First-principles data

Calculations on a (001)-oriented surface of AgNO<sub>3</sub> in P2<sub>1</sub>2<sub>1</sub>2, #18 (20.4 Å thick) with HSEsol yield an E<sub>vac</sub> − E<sub>CBM</sub> of 3.88 eV.
With mTASK, we obtain for a (010)-oriented surface of InGa<sub>2</sub>P<sub>2</sub>Sb in Imm2, #44 (10.3 Å thick) an E<sub>vac</sub> − E<sub>CBM</sub> of 3.48 eV.
Calculations on the (11-20) surface of CdInPS in R3m (6.2 Å film) with DFT-r2SCAN yield an E<sub>vac</sub> − E<sub>CBM</sub> of 4.03 eV.
With BEEF-vdW, we obtain for the (010) surface of CdGa4Bi4S in R3m (8.9 Å film) an E<sub>vac</sub> − E<sub>CBM</sub> of 4.04 eV.
With DFT-r2SCAN, we obtain for the (100) surface of HgZn4Te5 in I-4m2 (6.5 Å film) an E<sub>vac</sub> − E<sub>CBM</sub> of 3.63 eV.
With BEEF-vdW, we obtain for a (11-20)-oriented surface of Ga<sub>2</sub>Al<sub>2</sub>N<sub>3</sub>P in R3m, #160 (8.2 Å thick) an E<sub>vac</sub> − E<sub>CBM</sub> of 4.12 eV.
Calculations on the (11-20) surface of Sr2AsI in R-3m (18.2 Å film) with PBEsol+D3 yield an E<sub>vac</sub> − E<sub>CBM</sub> of 1.88 eV.
With HISS, we obtain for a (100)-oriented surface of SrHN in Cmcm, #63 (12.9 Å thick) an E<sub>vac</sub> − E<sub>CBM</sub> of 0.98 eV.
Calculations on a (110) film of AgBSe<sub>2</sub> (thickness t ≈ 8 Å (ordered-cell indices), S substitution at the outermost Se sites) with sX-LDA yield an E<sub>vac</sub> − E<sub>CBM</sub> of 3.73 eV.
Calculations on a sheet of TlGeF<sub>2</sub>Br in P2<sub>1</sub>/m, #11 (number of layers: 3) with DFT-HSE06 (remark: doubtful: the cell may not be fully relaxed) yield an E<sub>vac</sub> − E<sub>CBM</sub> of 3.00 eV.
Calculations on the (100) surface of BeZnS2 in Pna21 (6.2 Å film) with r2SCAN+D3(BJ) yield an E<sub>vac</sub> − E<sub>CBM</sub> of 2.83 eV.
With vdW-DF-cx, we obtain for a (101)-oriented surface of ordered PbSe<sub>0.5</sub>Te<sub>0.5</sub> in P4/nmm, #129 (8.4 Å thick) an E<sub>vac</sub> − E<sub>CBM</sub> of 4.04 eV.
Calculations on the (100) surface of CsTiSeS2 in P-1 (16.1 Å film) with AM05 yield an E<sub>vac</sub> − E<sub>CBM</sub> of 3.85 eV.
Calculations on a sheet of InGaSe<sub>3</sub> in Cmc2<sub>1</sub>, #36 (layer count 1) with HSEsol yield an E<sub>vac</sub> − E<sub>CBM</sub> of 4.61 eV.
With TASK, we obtain for a (110)-oriented surface of SrCaSn in F-43m, #216 (13.6 Å thick) an E<sub>vac</sub> − E<sub>CBM</sub> of 1.96 eV.
With r2SCAN+SOC, we obtain for a (101)-oriented surface of Tl<sub>2</sub>SeI<sub>4</sub> in I4/mmm, #139 (5.9 Å thick) an E<sub>vac</sub> − E<sub>CBM</sub> of 3.83 eV.
With DFT-HSE06, we obtain for a (010)-oriented surface of In<sub>2</sub>GaP<sub>2</sub>As in Cm, #8 (4.1 Å thick) an E<sub>vac</sub> − E<sub>CBM</sub> of 3.34 eV.
With DFT (LDA), we obtain for the (100) surface of AgCuTl2Cl6 in I4/mmm (6.9 Å film) an E<sub>vac</sub> − E<sub>CBM</sub> of 6.30 eV.
With DFT-HSE06, we obtain for a (001)-oriented Al2GaInO6 surface in C2/c, monoclinic (thickness t = 10.4 Å) an E<sub>vac</sub> − E<sub>CBM</sub> of 4.63 eV.
With DFT-r2SCAN, we obtain for a (100)-oriented surface of MgHg<sub>2</sub>Se<sub>3</sub> in Imm2, #44 (6.5 Å thick) an E<sub>vac</sub> − E<sub>CBM</sub> of 4.18 eV.
With DFT (LDA), we obtain for a (001) film of MgZrN<sub>2</sub> (thickness ≈ 11 Å, indexed as {11-20} in the underlying hexagonal cell) an E<sub>vac</sub> − E<sub>CBM</sub> of 2.00 eV.
Calculations on a (001) film of ZrS<sub>2</sub> (thickness ≈ 13 Å, O substituted for the outermost S) with DFT-HSE06 yield an E<sub>vac</sub> − E<sub>CBM</sub> of 4.46 eV.
Calculations on a (100)-oriented surface of LiAuS<sub>2</sub> in C2/m, #12 (13.4 Å thick) with DFT (LDA) yield an E<sub>vac</sub> − E<sub>CBM</sub> of 5.74 eV.
With HSEsol, we obtain for a (010)-oriented surface of Bi<sub>3</sub>InS<sub>6</sub> in P2<sub>1</sub>/m, #11 (6.0 Å thick) an E<sub>vac</sub> − E<sub>CBM</sub> of 4.25 eV.